Within r2SCAN, interstitial He in CaNb2O4 (Pbcm) is found to have a binding energy of one added He atom of -0.54 eV, a volume that one added He atom takes up of 2.3 Å³ and a change of the cell's net moment with one He atom added of 0.00 μB. Cs2MgCl4 (I4/mmm) was studied in HSE06, where its calculated least direct gap equals 6.39 eV. Mg3K4Rb2Si3Te6Se6 (Cmm2) was studied in r2SCAN+rVV10, where its energy of formation equals -1.03 eV per atom. D022 InPd3 was studied in r2SCAN+rVV10, where its net moment equals 0.00 μB per atom. Within r2SCAN+rVV10, TaNbS4 (Pm) is found to have a bulk modulus of 52 GPa. CrFeTeO6 (P4_2nm) was studied in r2SCAN+U, where its net moment equals 0.22 μB per atom. Zr2InN2 (R3m) was studied in r2SCAN, where its volume equals 15.4 Å³ per atom. The (011) surface of CaPd9Hg2 (Fmmm) was studied in r2SCAN, where its work function equals 4.48 eV. Within r2SCAN+rVV10, Cd12Hg5GeSe6S12 (Cm) (no spin) is found to have a volume of 26.3 Å³ per atom. Within r2SCAN, SrBa2O3 (Immm) is found to have a net moment of 0.00 μB per atom. CePmN2 (Fd-3m) was studied in r2SCAN (remark: 4f moments left out; the magnetic order is undecided), where its net moment equals 0.14 μB per atom. Within r2SCANh, CaHgSn2S6O24 (R3) is found to have a calculated least direct gap of 4.40 eV and a density of 3.50 g/cm³.